Simulation summary

1. orthorhombic Ga₂S₂Se₂Sr(011) slab (space group Fddd): r²SCAN+rVV10 surface energy γ 0.59 J m⁻²
2. monoclinic ClK₂N₂(112) slab (space group C2/m): r²SCAN+rVV10 surface energy γ 0.31 J m⁻²
3. trigonal BaF₆Ni₂(112̄2) slab (space group P3̄1m): r²SCAN+U (remark: perhaps lowered by a distortion) surface energy γ 0.60 J m⁻²
4. hexagonal CdGdSn(112̄2) slab (space group P6₃/mmc): r²SCAN surface energy γ 1.03 J m⁻²
5. tetragonal CuLa₄(210) slab (space group I4/m): PBEsol surface energy γ 0.86 J m⁻²
6. trigonal B₂F₂O₃Sn(101̄0) slab (space group P31m): r²SCAN+rVV10 surface energy γ 0.64 J m⁻²
7. L11 silver antimony telluride(101̄4) slab: r²SCAN surface energy γ 0.24 J m⁻²
8. Cu2Sb (space group P4/nmm), (001) surface: r²SCAN+rVV10 surface energy γ 0.71 J m⁻²